(1 1 0) Y3CTe surface (Cmcm), 14.6 Å thick film
functional: DFT (LDA)
density of electronic states g(E) within roughly 0.2 eV on either side of the Fermi level: 0.864 states/eV per atom

Sr-Mg-Ag compound SrMgAg, slab cut parallel to the (100) plane, ~9 Å thick, indexed on the ordered crystal's axes, outermost Ag replaced by Cd
functional: DFT-PBEsol
density of electronic states g(E) within roughly 0.2 eV on either side of the Fermi level: 0.798 states/eV per atom

Pt-Al compound Pt5Al (Cmmm)
functional: DFT-PBEsol
density of electronic states g(E) within roughly 0.2 eV on either side of the Fermi level: 0.792 states/eV per atom
Voigt–Reuss–Hill shear modulus: 82.58 GPa
aggregate Young's modulus Y (VRH): 224.3 GPa
Poisson's ratio (Voigt–Reuss–Hill average): 0.358
longitudinal sound velocity vl (polycrystalline): 4.452 km/s
vt (polycrystal): 2.093 km/s

Au-Al compound AuAl (Pnma), (1 0 0)-oriented surface, 9.3 Å thick film
functional: DFT-r2SCAN
remark: doubtful
density of electronic states g(E) within roughly 0.2 eV on either side of the Fermi level: 0.399 states/eV per atom

Y-Pt-In compound YPt2In, slab cut parallel to the (010) plane, approximately 9 Å thick, indexed in the unit cell of the ordered structure
functional: DFT-PBEsol
density of electronic states g(E) within roughly 0.2 eV on either side of the Fermi level: 0.456 states/eV per atom

half-Heusler TiNiSb
functional: HISS
density of electronic states g(E) within roughly 0.2 eV on either side of the Fermi level: 0.574 states/eV per atom
mean Fermi velocity ⟨vF⟩: 4.557 10⁵ m/s

Ca-Ru-Sn compound CaRuSn (P4/nmm), (1 0 0)-oriented surface, 11.3 Å thick film
functional: DFT-PBEsol
density of electronic states g(E) within roughly 0.2 eV on either side of the Fermi level: 0.663 states/eV per atom

Pt-Pd-Ni compound Pt2Pd2Ni5 (C2/m)
functional: DFT (LDA)
density of electronic states g(E) within roughly 0.2 eV on either side of the Fermi level: 1.735 states/eV per atom
spin polarization near the Fermi level: -59.26 %
maximum atom-resolved spin moment: 0.731 μB

Cr3NAs (I4/mcm), (100) surface, 5.3 Å film
functional: DFT (LDA)
remark: doubtful
density of electronic states g(E) within roughly 0.2 eV on either side of the Fermi level: 0.473 states/eV per atom
spin polarization near the Fermi level: 65.55 %
maximum atom-resolved spin moment: 2.882 μB

(0 0 1) Pd2AsSe surface (P2_1/c), 11.4 Å thick film
functional: r²SCAN+rVV10
density of electronic states g(E) within roughly 0.2 eV on either side of the Fermi level: 0.444 states/eV per atom

La-Pd-Ni compound La4PdNi (P4/mcc), (1 0 1)-oriented surface, 4.7 Å thick film
functional: DFT-HSE06
density of electronic states g(E) within roughly 0.2 eV on either side of the Fermi level: 1.027 states/eV per atom

Ca-Cu-Al compound CaCuAl (Pnma), (1 0 0)-oriented surface, 7.0 Å thick film
functional: WC
remark: doubtful
density of electronic states g(E) within roughly 0.2 eV on either side of the Fermi level: 0.447 states/eV per atom

Ca-Pd-In compound Ca2Pd2In3, slab cut parallel to the (110) plane, ~8 Å thick, indexed on the ordered crystal's axes, outermost Ca replaced by Ba
functional: DFT-r2SCAN
remark: doubtful
density of electronic states g(E) within roughly 0.2 eV on either side of the Fermi level: 0.488 states/eV per atom

Zr-Ta-Nb compound ZrTa2Nb3 (P4/mmm), (1 1 0)-oriented surface, 7.0 Å thick film
functional: DFT-HSE06
density of electronic states g(E) within roughly 0.2 eV on either side of the Fermi level: 0.929 states/eV per atom

Y3PBi2 (P-3m1)
functional: N12
density of electronic states g(E) within roughly 0.2 eV on either side of the Fermi level: 0.260 states/eV per atom

IrSbAs, slab cut parallel to the (001) plane, ~9 Å thick, indexed on the ordered crystal's axes, outermost As replaced by Bi
functional: vdW-DF-cx
density of electronic states g(E) within roughly 0.2 eV on either side of the Fermi level: 0.478 states/eV per atom